C₂Sc₅Y [C2/m] by PET-OMAD-S (machine-learned potential) => aggregate shear-wave velocity V_S 3.416 km/s, Debye temperature derived from elastic moduli 417.2 K
BeHgTe₅Zn₃ [P1] by SevenNet-l3i5 (machine-learned potential) => aggregate shear-wave velocity V_S 1.796 km/s, Debye temperature derived from elastic moduli 193.7 K
Ga₂Y₉Zn [Cmmm] by PET-MAD-S 1.6 (machine-learned potential) => aggregate shear-wave velocity V_S 2.320 km/s, Debye temperature derived from elastic moduli 252.2 K
Li6TaNbO8 [Pm] by GGA-PBEsol => aggregate shear-wave velocity V_S 2.330 km/s, Debye temperature derived from elastic moduli 347.9 K
CuIr₄Ni₃ [Fmm2] by PET-OMat-S (machine-learned potential) => aggregate shear-wave velocity V_S 2.424 km/s, Debye temperature derived from elastic moduli 344.3 K
Mo2NiPd11Zn2 [I4/mmm] by PET-OMat-S (machine-learned potential) => aggregate shear-wave velocity V_S 2.544 km/s, Debye temperature derived from elastic moduli 345.4 K
InS₂SeY₄ [I-4m2] by PET-MAD-S 1.6 (machine-learned potential) => aggregate shear-wave velocity V_S 2.507 km/s, Debye temperature derived from elastic moduli 287.1 K
Nb6Co2BiSb [Pm] by r2SCAN meta-GGA => aggregate shear-wave velocity V_S 2.594 km/s, Debye temperature derived from elastic moduli 328.7 K
AuPd₃Ti₈V₄ [Cm] by PET-OMAD-S (machine-learned potential) => aggregate shear-wave velocity V_S 3.119 km/s, Debye temperature derived from elastic moduli 421.3 K
Cd₃Cu₆MgSi₂ [P3m1] by MACE-MPA-0 (machine-learned potential) => aggregate shear-wave velocity V_S 2.457 km/s, Debye temperature derived from elastic moduli 332.4 K
Cd₂CsORbSe₂ [P-1] by SevenNet-0 (machine-learned potential) => aggregate shear-wave velocity V_S 1.381 km/s, Debye temperature derived from elastic moduli 147.2 K
Al₅Co₈InMn₂ [P2/m] by SevenNet-0 (machine-learned potential) => aggregate shear-wave velocity V_S 2.863 km/s, Debye temperature derived from elastic moduli 417.6 K
Cd₅HgS₂Se₄ [P1] by PET-OMAD-S (machine-learned potential) => aggregate shear-wave velocity V_S 1.557 km/s, Debye temperature derived from elastic moduli 174.3 K
Br₂Cl₂FrK₂Rb [P2/m] by GGA-PBEsol => aggregate shear-wave velocity V_S 1.469 km/s, Debye temperature derived from elastic moduli 145.9 K
Co₄FeMn₅ [P4/mmm] by GGA-PBEsol => aggregate shear-wave velocity V_S 3.619 km/s, Debye temperature derived from elastic moduli 540.4 K
Mg2Cd2S2TeSe [Pm] by MACE-MPA-0 (machine-learned potential) => aggregate shear-wave velocity V_S 1.959 km/s, Debye temperature derived from elastic moduli 214.8 K
Cu₄SSe₃Sn₂Te₄Zn₂ [Cm] by PET-MAD-S 1.6 (machine-learned potential) => aggregate shear-wave velocity V_S 2.020 km/s, Debye temperature derived from elastic moduli 228.8 K
Fe₅ScTa₄ [P4/mmm] by GGA-PBEsol => aggregate shear-wave velocity V_S 2.525 km/s, Debye temperature derived from elastic moduli 349.9 K
Ag₂CaO₄Sr [P-1] by r2SCAN meta-GGA => aggregate shear-wave velocity V_S 2.647 km/s, Debye temperature derived from elastic moduli 362.5 K
HfUN2 [P4/mmm] by DFT-LDA => aggregate shear-wave velocity V_S 3.046 km/s, Debye temperature derived from elastic moduli 437.1 K
Ga₆S₂SeY₆ [C2/m] by PET-MAD-S 1.6 (machine-learned potential) => aggregate shear-wave velocity V_S 2.951 km/s, Debye temperature derived from elastic moduli 349.8 K
CuRh5Al9 [R3] by PET-OMat-S (machine-learned potential) => aggregate shear-wave velocity V_S 3.076 km/s, Debye temperature derived from elastic moduli 410.7 K
FeNb₃Ta₂ [Cm] by PET-OMat-S (machine-learned potential) => aggregate shear-wave velocity V_S 1.871 km/s, Debye temperature derived from elastic moduli 245.0 K
B₈NbV₇ [C2] by PET-OMat-S (machine-learned potential) => aggregate shear-wave velocity V_S 6.068 km/s, Debye temperature derived from elastic moduli 940.6 K
CMoN₅NbW₄ [Pm] by PET-MAD-S 1.6 (machine-learned potential) => aggregate shear-wave velocity V_S 3.098 km/s, Debye temperature derived from elastic moduli 474.0 K
Nb4NiPt3Si8 [I-42m] by PET-OMat-S (machine-learned potential) => aggregate shear-wave velocity V_S 2.976 km/s, Debye temperature derived from elastic moduli 399.3 K
Co₂Nb₃RuSi₃ [Amm2] by MACE-MPA-0 (machine-learned potential) => aggregate shear-wave velocity V_S 3.544 km/s, Debye temperature derived from elastic moduli 490.5 K
AgIn₂NaS₆Zn₂ [Pm] by GGA-PBEsol => aggregate shear-wave velocity V_S 2.057 km/s, Debye temperature derived from elastic moduli 242.7 K
Co₂Rh₃Ru₃ [R-3m] by GGA-PBEsol => aggregate shear-wave velocity V_S 3.729 km/s, Debye temperature derived from elastic moduli 527.4 K
As₂MgP₂ [P2₁/c] by PET-OMat-S (machine-learned potential) => aggregate shear-wave velocity V_S 2.653 km/s, Debye temperature derived from elastic moduli 313.9 K
Ga₄MoO₁₆Sb₂W [Immm] by MACE-MPA-0 (machine-learned potential) => aggregate shear-wave velocity V_S 3.786 km/s, Debye temperature derived from elastic moduli 560.8 K
MgZn3La4Sn4 [C2/m] by r2SCAN meta-GGA => aggregate shear-wave velocity V_S 2.269 km/s, Debye temperature derived from elastic moduli 249.8 K